DFT results

crystal, system, functional, remark, result
V_N near the interface of coherently strained Al₀.₅Ga₀.₅N on GaN(0001), "1.5 Å into the Al0.5Ga0.5N from interface 2, the N face, (000-1), of GaN against Al0.5Ga0.5N, at a site bonded to 2 Al + 2 Ga", TASK, one site in one model; one charge is only metastable; the same calculation in HSE06 missed its lab check, +3/+2 trap level above the GaN valence band edge -0.04 eV; +3/+1 trap level above the GaN valence band edge -0.14 eV; +2/+1 trap level above the GaN valence band edge -0.24 eV
As-for-Si substitution at a Si dangling bond with three N back-bonds near the interface of Si₃N₄ on polar GaN surfaces, "5.1 Å into the amorphous Si3N4 from interface 2, the N face, (000-1), of GaN against Si3N4", TASK, one site in one model; the same calculation in HSE06 missed its lab check, 0/-1 trap level above the GaN valence band edge 2.36 eV; -1/-2 trap level above the GaN valence band edge 3.00 eV
V_Ga-H complex near the interface of Al₂O₃ on GaN(0001), "0.8 Å into the GaN from interface 1, the Ga face, (0001), of GaN against Al2O3", HISS, one site in one model; a metastable level in HSE06; a broken-symmetry spin state; the same calculation in HSE06 missed its lab check, 0/-1 trap level above the GaN valence band edge 1.60 eV
N on O's site near the interface of Al2SiO5 on GaN(0001), "0.8 Å into the amorphous Al2SiO5 from interface 1, the Ga face, (0001), of GaN against Al2SiO5, at a site bonded to 2 Al + 1 Ga", r2SCAN, one site in one model; not converged with the cell's size; the same calculation in HSE06 missed its lab check, +2/0 trap level above the GaN valence band edge 0.63 eV